Crystal & Symmetry & Case & Method & Remark & Substitutional energy [eV] \\
\hline
cubic Pt₇Pd & No. 225 & point defect Ag_Pt (next to 12 Pt), site fraction 1/28 & DFT-LDA & doubtful: it includes the strain energy of another functional's geometry & 0.39 \\
monoclinic SnGe₁₃C₂ & No. 8 & point defect As_Ge (site 1 of 13), site fraction 1/39 & PET-OMat-S (machine-learned potential) & - & 0.29 \\
monoclinic Sn₂InSbTe₅ & No. 4 & point defect Hg_Sb, site fraction 1/4 & vdW-DF & doubtful: it includes the strain energy of another functional's geometry & 0.66 \\
InGa6As7 & Imm2 & Si substituting for As (site 4 of 4), 1 in 14 & HSE06 hybrid DFT & doubtful: it includes the strain energy of another functional's geometry & 1.88 \\
Bi4Si3O12 & I-43d & Zr substituting for Bi, 1 in 8 & r²SCAN+D3(BJ) & - & -3.49 \\
monoclinic Mg₂NiBr₆ & No. 12 & point defect Cl_Br (next to 2 Mg and 1 Ni), site fraction 1/18 & r2SCAN meta-GGA & doubtful: it includes the strain energy of another functional's geometry & -0.45 \\
tetragonal Ta₃Sn & No. 123 & point defect Bi_Sn, site fraction 1/8 & r²SCAN+rVV10 & - & 1.36 \\
orthorhombic Zr₃NbC₄ & No. 65 & point defect Hf_Zr (site 1 of 2), site fraction 1/12 & DFT (PBEsol) & - & -0.08 \\
pilsenite (Bi₄Te₃) & - & point defect Cd_Bi (3-fold site), site fraction 1/16 & HSE06 hybrid DFT & doubtful: it includes the strain energy of another functional's geometry & 1.09 \\
rhombohedral InGaZnO₄ & No. 160 & point defect Pb_In, site fraction 1/4 & r²SCAN+rVV10 & - & 2.80 \\
orthorhombic LaRh₂Zn₅ & No. 71 & point defect In_Zn (9-fold site), site fraction 1/20 & HSE06 hybrid DFT & - & -0.08 \\
Y2Au3Ga4Al & C222 & Hf substituting for Y, 1 in 6 & DFT (PBEsol) & - & 1.74 \\
orthorhombic Sr₅Cu₃ & No. 69 & point defect Mn_Cu (8-fold site), site fraction 1/12 & PET-OMat-S (machine-learned potential) & - & 1.20 \\
Ca2Al2Se5 & P-3m1 & In substituting for Al, 1 in 8 & PBEsol+D3(BJ) & doubtful: it includes the strain energy of another functional's geometry & 0.65 \\
cubic Co₂₁B₆Sn₂ & No. 225 & point defect Cu_Co (12-fold site), site fraction 1/21 & DFT (PBEsol) & - & 0.00 \\
h-YInO₃ & - & point defect Sb_In, site fraction 1/6 & MACE-MPA-0 (machine-learned potential) & - & 1.34 \\